[HSE06-D3(BJ)//r²SCAN+rVV10] m-ZrO₂(1̄11) fluorinated to 18.0 F per nm², ligand transfer F* + B(CH3)3 → CH3* + BF(CH3)2, which hands CH3 to a top Zr atom (originally bonded to 5 F and 3 O), surface unit cell of 1.33 nm² (remark: not checked against measurements; the starting site has a lower form; the surface is metastable, as it has a lower form): pre-reaction adsorption energy, negative for a bound state = -0.46 eV, reaction energy ΔE = E(separated products) − E(separated reactants) = 0.63 eV, ΔE from separated reactants to adsorbed products, prior to desorption = 0.50 eV, product desorption energy = 0.13 eV
[r²SCAN+rVV10] Ge(001)-(2×1) with all other surface sites capped by Cl, reaction SnH4(g) → SnH3* + H* (dissociative adsorption) at the two atoms of one dimer (bare Ge and bare Ge), surface cell area 2.56 nm² (remark: not checked against measurements): adsorption energy prior to reaction, negative for binding = -0.92 eV, E(product) − E(separated reactants) = -2.15 eV